DFT results

Q: What does r²SCAN ΔSCF give for a complex of a Sn atom occupying a Ga lattice site and antisite As on the Ga sublattice in zinc blende GaAs (No. 216) (charge +1, atom: As with 3 As at 2.46 Å and 3 Ga at 3.09 Å, part of the defect) (remark: such values missed their lab check; one k-point can split like atoms by about 0.3 eV)?
A: The As 3d core-level shift (CLS) referenced to the ideal bulk crystal is 1.08 eV, the initial-state contribution to the As 3d core-level shift relative to the perfect crystal is 1.26 eV and the ΔEB(As 3d) due to final-state effects (vs. the pristine host) is -0.18 eV.